Simulation summary

| compound | case | method | remark | result |
|---|---|---|---|---|
| Si2H6 adsorbed on a free monolayer of WSe2 | coverage 0.66 per nm², intact | r2SCAN+rVV10 | not checked against measurements | binding energy to the surface (negative if bound) -0.28 eV |
| Ge(110):H with one H per top Ge | etch step (*Ge)GeF3 + F(g) → *Ge• + GeF4(g) (F• breaking the last Ge-Ge back bond; once the site has reacted with 2 HF), 1.36 nm² cell | RPBE//r2SCAN+rVV10 | not checked against measurements | reaction energy at infinite separation of both reactants and products -4.29 eV; energy change from the separated reactants to the products as adsorbed, desorption not included -4.03 eV; energy of the desorbed gaseous product relative to its adsorbed state -0.26 eV |